Task: estimate the PBEsol result for Co2 Fe1 Pt1 in P4mm.
Answer: net spin moment 1.59 μB per atom

Task: estimate the r2SCAN result for a (001)-oriented surface of Ca2 Mn1 N3 in P-1 (film 5.8 angstroms in thickness).
Answer: net spin moment 0.17 μB per atom

Task: estimate the r2SCAN result for a (001) thin film of Fe1 Ni2 (~9 Å thick, outermost Fe replaced by Pt).
Answer: net spin moment 1.16 μB per atom

Q: What does PBEsol give for a (11-20)-oriented surface of Eu1 P1 Pd1 in P63/mmc (film 6.2 angstroms in thickness)?
A: The net spin moment is 2.15 μB per atom.

Task: estimate the r²SCAN-L result for Ba1 C2 Mn2 in I4/mmm.
Answer: net spin moment 0.49 μB per atom

Q: What does HSE06 give for a (11-20) thin film of Ba1 F6 Mo1 (roughly 11 angstroms thick, using the ordered phase's crystallographic axes)?
A: The net spin moment is 0.25 μB per atom.

Q: What does PBEsol give for Nb2Mn3Al in P63/mmc?
A: The net spin moment is 0.30 μB per atom.

Q: What does PBEsol give for a (001) thin film of Ni1 Pd4 (~9 Å thick ({100} of the parent cubic lattice), outermost Pd replaced by Li)?
A: The net spin moment is 0.15 μB per atom.

Q: What does PBEsol give for a (100)-oriented surface of Ge1 Pr1 Ti1 in P4/nmm (film 8.0 angstroms in thickness)?
A: The net spin moment is 0.73 μB per atom.

Task: estimate the HISS result for a (100)-oriented surface of Cl6 Hg1 Mn1 Rb2 in Fm-3m (film 10.8 angstroms in thickness) (remark: not the ground state).
Answer: net spin moment 0.50 μB per atom

Q: What does r2SCAN give for Mn2FeCoAl2 in P4mm (remark: doubtful: the cell isn't fully relaxed)?
A: The net spin moment is 1.86 μB per atom.

Q: What does HSE06 give for F6 Re1 Zn1 in R-3?
A: The net spin moment is 0.38 μB per atom.

Task: estimate the r2SCAN result for Co5 Ge3 in P63/mcm.
Answer: net spin moment 0.66 μB per atom

Task: estimate the r2SCAN result for the (11-20) surface of BaCo2F6 in P-31m (10.6 Å film).
Answer: net spin moment 0.67 μB per atom

Q: What does HSE12 give for a (001)-oriented surface of Au1 Fe2 Pd8 in C2/m (film 11.8 angstroms in thickness)?
A: The net spin moment is 0.85 μB per atom.

Q: What does PBEsol+SOC give for a (101)-oriented surface of Cu1 Sb2 U1 in P4/nmm (film 7.8 angstroms in thickness)?
A: The net spin moment is 0.48 μB per atom.

Task: estimate the HSE06 result for Mo1 Se8 Ti2 Zr1 in C2/m.
Answer: net spin moment 0.17 μB per atom

Task: estimate the HSE06 result for the (100) surface of LuFe4Ge2 in P42/mnm (7.0 Å film).
Answer: net spin moment 1.55 μB per atom

Q: What does WC give for a (11-20)-oriented surface of Co1 F6 Mg1 Sn1 in P312 (film 10.6 angstroms in thickness)?
A: The net spin moment is 0.33 μB per atom.

Q: What does mBEEF give for a (110)-oriented surface of Ni3 Pd1 in P4/mmm (film 5.5 angstroms in thickness)?
A: The net spin moment is 0.69 μB per atom.

Q: What does r2SCAN give for Fe5 Ni1 Pt4 in Pmmm?
A: The net spin moment is 1.75 μB per atom.

Q: What does PBEsol give for a (101)-oriented surface of Al3 Fe1 Mn2 in P4/mmm (film 5.4 angstroms in thickness)?
A: The net spin moment is 1.15 μB per atom.

Task: estimate the PBEsol result for Co3PdPtNi3 in Fmmm.
Answer: net spin moment 1.03 μB per atom

Q: What does LDA give for a (11-20)-oriented surface of Cl6 Ge1 K1 V1 in P312 (film 13.0 angstroms in thickness)?
A: The net spin moment is 0.22 μB per atom.